Simulation summary

Fe$_2$SSe, 2D form, uniaxial strain of -1.5% parallel to the shortest primitive vector | DFT-PBEsol | uniaxial stress, positive in tension -0.205 N/m
HfZrSn2Se8, sheet, -2.4% uniaxial strain along a shortest lattice vector | optB88-vdW | uniaxial stress, positive in tension -0.832 N/m